| crystal | system | theory | remark | bond length O-Hf [Å] | bond length O-Mo (to the adsorbate) [Å] |
|---|---|---|---|---|---|
| amorphous HfO2 with 6.7 F per nm² | surface O atom (bonded to Hf, and to Mo of the adsorbate; 2.2 Å below the adsorbate-free surface's top heavy atom) beside reacted MoO2Cl2 (split into ClMoO2 (on Hf and O) and Cl (on Hf)), coverage 0.84 per nm² | r2SCAN+rVV10 | one small patch, and a learned potential made the glass; the surface is metastable, as it has a lower form; other products may be lower | 2.21 | 1.74 |